Calculated properties

formula, symmetry, case, method, remark, result
Ni8Pt, I4/mmm, "(100) slab, 3.7 Å film", r2SCAN meta-GGA, -, density of states within about 0.2 eV of the Fermi level 1.133 states/eV per atom; spin polarisation near the Fermi level -65.47 %; largest spin moment on one atom 0.928 μB
C4NbTa3Ti, Cm, -, OFR2, -, density of states within about 0.4 eV of the Fermi level 0.405 states/eV per atom
Au3CoFeNi, Pm, -, HSE06 hybrid DFT, -, density of states within about 0.4 eV of the Fermi level 0.261 states/eV per atom; spin polarisation near the Fermi level -13.97 %; largest spin moment on one atom 3.402 μB
Ru2PtAl3, -, "(101) film, about 11 Å thick ({310} on the underlying cubic axes), with Si for the outermost Al", r2SCAN meta-GGA, -, work function 4.3 eV
CaGe2As2, R-3m, "sheet, 2 layers", HSEsol, -, electron affinity 3.6 eV
AlFeLi2O4, Pmn21, "neutral missing oxygen atom (v(O)) (site 1 of 3), 32-atom cell, from the pure elements", WC, doubtful: it includes the strain energy of another functional's geometry, formation energy 4.8 eV
Ga2SnY5, Fmmm, -, HSE06 hybrid DFT, -, density of states within about 0.4 eV of the Fermi level 0.710 states/eV per atom
Mg15Y, P-6m2, -, DFT (PBEsol), -, density of states within about 0.4 eV of the Fermi level 0.495 states/eV per atom
Au3Ba8CuIr4, R3m, -, DFT (PBEsol), -, density of states within about 0.4 eV of the Fermi level 0.724 states/eV per atom; energy of mixing from Ba2IrCu and Ba2IrAu in the R3m structure 0.101 meV/atom
GeRh5Sc6, Immm, "neutral germanium-on-rhodium antisite defect (Ge(Rh)) (site 3 of 3), 24-atom cell, from the pure elements", HSE06 hybrid DFT, doubtful: it includes the strain energy of another functional's geometry, formation energy 1.3 eV
PbS2SeSn2, Cmc21, -, DFT (PBEsol), -, calculated band gap 0.4 eV
BaCu2InS4, I-42m, -, HSE06 hybrid DFT, "doubtful: the average over energy may be far from the value at the Fermi level itself, and can even change the other way", density of states within about 0.4 eV of the Fermi level 0.282 states/eV per atom